Computed values

Q: What does DFT (r2SCAN) give for the (010) face of Pd6AuZn2 intermetallic (#69) (10.9 Å film)?
A: The mean distance to the nearest neighbour is 2.635 Å, the distance between the film's outermost nuclei is 8.904 Å and the shortest distance between two atoms is 2.602 Å.

Task: estimate the DFT (PBEsol) result for a neutral V-on-Nb antisite in NbV4In (F-43m) (24-atom cell, from the pure elements).
Answer: formation energy 0.65 eV